Crystal	Space group	Functional	Lattice constant a [Å]	Lattice constant c [Å]	Density [g/cm³]	Mean distance to the nearest neighbour [Å]
Cs2KZrOF5	I4mm, #107	HSE06	6.607	9.422	4.095	2.332